Simulation summary

Ar trapped at a vacancy of Ta in TaN (P-62m) (the lowest of the inequivalent Ta sites, Ar next to 3 N and 1 Ta) was studied in PBEsol on rescaled r²SCAN geometries (remark: not checked against measurements; the small cell strains the interstitial, raising its energy; includes the vacancy's move to another kind of site), where its binding energy of interstitial argon to the vacancy excluding ZPE (positive for attraction) equals 7.26 eV and its energy released when the vacancy captures an interstitial Ar atom (positive if exothermic, with r²SCAN zero-point correction) equals 7.29 eV.